GaBP2 [P-4m2] / PBEsol / volume 15.4 Å³ per atom
Nb3In [Pm-3n] / PBEsol / density of states within about 0.4 eV of the Fermi level 1.327 states/eV per atom / highest zone-centre vibration of the computed cell 199.8 cm⁻¹
ordered Si₀.₅Sn₀.₅ [#156] / PBEsol / volume 26.9 Å³ per atom
NiSe [P63/mmc], on the lattice of NiS / PBEsol (remark: doubtful) / mean Fermi velocity 4.695 10⁵ m/s
tantalum vanadium nitride Ta₂VN₃ [#187] / PET-MAD-S 1.6 (machine-learned potential) / elastic constant C44 219.3 GPa / Poisson's ratio (Hill average) 0.188 / longitudinal speed of sound in a polycrystal 7.016 km/s / transverse speed of sound in a polycrystal 4.350 km/s / elastic Debye temperature 660.0 K
bcc V / PBEsol / lattice constant a 2.958 Å / density 6.537 g/cm³ / mean distance to the nearest neighbour 2.562 Å; vs experiment: a = 3.04 Å (bcc), density 6.1 g/cm³ (293 K)
ordered CdS₀.₅Te₀.₅ [#115] / PET-OMAD-S (machine-learned potential) / volume 29.2 Å³ per atom
Lu-In compound LuIn₃ [#221] / PBEsol / Poisson's ratio (Hill average) 0.303 / longitudinal speed of sound in a polycrystal 3.305 km/s / transverse speed of sound in a polycrystal 1.756 km/s / elastic Debye temperature 205.0 K; vs experiment: Debye temperature 151 K (AuCu3 type, single crystal, Bloch-Grüneisen fit to resistivity)